First-principles data

| Compound | System | Functional | Remark | net spin polarization N↑ − N↓ in charge state -1 [μ_B] | d_min of the H atom (bond to Si, q = -1) [Å] | IAO charge of the H atom, charge state -1 [e] |
|---|---|---|---|---|---|---|
| interstitial H near the interface of SiO2 on the polar faces of 4H-SiC | 1.6 Å into the amorphous SiO2 from interface 1, the Si face, (0001), of 4H-SiC against SiO2, bonded to 1 O at charge +1, bonded to 1 Si at charge -1 | DFT-HSE06 | one site in one model; its depth differs with its charge | 0.00 | 1.491 | -0.27 |